Computed values

| Compound | Symmetry | System | Functional | Remark | Result |
|---|---|---|---|---|---|
| B20-type MnGe | - | - | DFT-PBEsol | - | atomic volume 12.8 Å³ per atom |
| YSc<sub>2</sub>InN<sub>4</sub> | R-3m | - | DFT-PBEsol | - | unit-cell parameter a 3.279 Å; unit-cell edge length c 31.71 Å; ρ<sub>calc</sub> 5.900 g/cm³; mean NN distance 2.284 Å; minimum first-shell distance around Y 2.372 Å; longest center-to-vertex distance in the Y coordination polyhedron 2.372 Å |
| ScInGa<sub>2</sub>O<sub>6</sub> | R3 | - | AM05 | doubtful: it includes the strain energy of another functional's geometry | enthalpy of formation -2.14 eV atom⁻¹ |
| Ca2AgBiO4 | Pmc21 | - | DFT-PBE | - | enthalpy of formation -1.82 eV atom⁻¹ |
| Sc<sub>2</sub>LuAlO<sub>6</sub> | R3 | on the lattice of Sc2LaAlO6 | DFT-PBE | - | mean NN distance 2.056 Å; mean distance d<sub>avg</sub> of the 3 nearest atoms from the Lu site 2.175 Å |
| ZrSe2 | P-3m1 | - | GFN1-xTB (tight binding) | doubtful: it relaxed to a cell whose proportions differ from the given one's by over 8% | atomic volume 24.5 Å³ per atom |
| InSbNi<sub>2</sub>O<sub>6</sub> | R3 | -3% biaxial strain in the (0001) plane | DFT-PBEsol | - | atomic volume 10.6 Å³ per atom |
| HfMoN<sub>2</sub> | P-6m2 | - | DFT-PBE | - | D(E) averaged from about 0.2 eV below to about 0.2 eV above E<sub>F</sub> 0.627 states/eV per atom; Fermi velocity averaged over the Fermi surface 2.648 10⁵ m/s; Voigt–Reuss–Hill shear modulus 121.2 GPa; VRH-averaged elastic modulus E 318.5 GPa; elastic stiffness c11 464.3 GPa; elastic stiffness c12 183.1 GPa |